First-principles data

compound & case & method & remark & result \\
\hline
bare m-WO3(001) surface & etch step COF2(g) → COF (on 1 O) + F (on 1 W) (COF2 breaking its C-F bond), 1.08 nm² surface cell & HSE06-D3(BJ)//r2SCAN+rVV10 & not checked against measurements; a higher saddle may lie on the way & reaction barrier with respect to the adsorbed reactant 1.61 eV; energy of the TS referenced to the separated reactants 0.97 eV; E_a,rev 0.45 eV; E_a,overall (largest rise from any state to a later one) 1.61 eV \\
clean Si(001)-2×1, with its top layer of Ge & reaction GeH4(g) → GeH3* + H* (dissociative adsorption) at the two atoms of one dimer (bare Ge and bare Ge), 2.36 nm² cell & r2SCAN+rVV10 & this method missed its lab check on barriers & activation energy with respect to the adsorbed reactant 0.61 eV; apparent barrier referenced to separated reactants 0.23 eV; reverse reaction barrier 1.95 eV; E_a,overall (largest energy increase from any state to a later one) 0.61 eV \\
amorphous Si3N4 with 4.3×10¹⁴ cm⁻² NH2 and 4.3×10¹⁴ cm⁻² NH & reaction N-H* + AlMe3 → N-AlMe2* + CH4 (AlMe3 = trimethylaluminium), 1.16 nm² supercell & rev-vdW-DF2//r2SCAN+rVV10 & r2SCAN+rVV10 missed its lab check on barriers; its edge-sharing tetrahedra may be unusually reactive; one patch of a glass that a learned potential made; the slab has a lower form & energy barrier with respect to the adsorbed state 0.96 eV; transition-state energy referenced to the reactants at infinite separation -0.51 eV \\
Si(100)-(2×1), with one H on each dimer atom & reaction Mo(MeCp)(CO)2(NO) → Mo(CO)2(NO)* + MeCp* (opening one of the surface's Si-Si bonds; Mo(MeCp)(CO)2(NO) = dicarbonyl(methylcyclopentadienyl)(nitrosyl)molybdenum), 1.18 nm² cell & HSE06-D3(BJ)//r2SCAN+rVV10 & r2SCAN+rVV10 missed its lab check on barriers; a lower path may exist & energy barrier with respect to the adsorbed state 2.68 eV; transition-state energy referenced to the reactants at infinite separation 1.98 eV \\